First-principles data

Na$_2$AuBi (Cmme) / r2SCAN / calculated VBM–CBM gap 0.33 eV
BaRh$_2$Bi$_2$ (I4/mmm) / r2SCAN+rVV10 / volume 26.1 Å^3/atom